2H-PbI2: theory against experiment

Lattice constant c. Calculations give 7.085 Å with r2SCAN+D3(BJ), 7.066 Å with r2SCAN+rVV10, 6.973 Å with PBE+D3(BJ) and 7.019 Å with rev-vdW-DF2. Experiment gives 6.979 Å (hexagonal layered) and 6.986 Å (2H).

Formation energy. Calculations give -1 eV/atom with PET-MAD-S 1.6+D3(BJ) (machine-learned potential), -0.768 eV/atom with r²SCAN, -0.697 eV/atom with HSEsol, -0.61 eV/atom with vdW-DF-cx, -0.946 eV/atom with PBE+D3(BJ), -0.732 eV/atom with r2SCAN+rVV10, -0.634 eV/atom with rev-vdW-DF2, -0.625 eV/atom with vdW-DF3-opt2 and -0.63 eV/atom with optB86b-vdW. In the lab it is -175.5 kJ/mol, or -0.6063 eV/atom (formation enthalpy, trigonal, 298 K), -175 kJ/mol, or -0.605 eV/atom (formation enthalpy, CdI2 type) and -41.85 kcal/mol, or -0.6049 eV/atom (formation enthalpy, CdI2 type, 298 K).

Lattice constant a. Calculations give 4.559 Å with PBE+D3(BJ), 4.572 Å with rev-vdW-DF2, 4.568 Å with r2SCAN+rVV10 and 4.582 Å with r2SCAN+D3(BJ). In the lab it is 4.557 Å (298 K), 4.54 Å and 4.549 Å (CdI2 type).